Simulation summary

When MgGeO2 (R-3m) is calculated with DFT-PBE, the calculated minimum direct band gap is 1.478 eV.

We ran DFT-PBEsol on ordered Ga0.5Al0.5N (R-3m) (-0.8% strain applied along the [0001] axis) and found that its polycrystalline transverse sound velocity is 5.591 km/s and its θD from the mean sound velocity is 891.4 K.

We ran GW (G0W0 from PBEsol) on K2S (Fm-3m) and found that its calculated minimum direct band gap is 4.242 eV.

We ran SCAN on RuCoGa2 (P4/mmm) and found that its electronic density of states near the Fermi level (within about 0.2 eV) is 0.478 states/eV per atom and its average Fermi velocity is 4.309 10⁵ m/s.